| formula | symmetry | system | theory | result |
|---|---|---|---|---|
| Pb9Sb8S21 | C2/c | +1.12% shear strain between [100] and [010] | PET-OMat-S (machine-learned potential) | E(ε) − E(0) 0.190 meV per atom; shear component of the stress tensor 0.196 GPa |
| Hf-Ru-Rh-In compound HfRuRhIn | P-43m | -1.5% biaxial strain parallel to (111) | GGA-PBEsol | E(ε) − E(0) 9.451 meV per atom; mean biaxial stress (tension positive) -6.173 GPa |
| CdGa4Sb4Se | R3m | +1.6% biaxial strain in the (0001) plane | GGA-PBEsol | E(ε) − E(0) 4.551 meV per atom; mean biaxial stress (tension positive) 1.669 GPa |
| Cd5S4Se | I4/m | +2% axial strain along [001] at fixed cross-section | vdW-DF-C09 | E(ε) − E(0) 3.614 meV per atom; uniaxial stress σ (positive in tension) 2.753 GPa |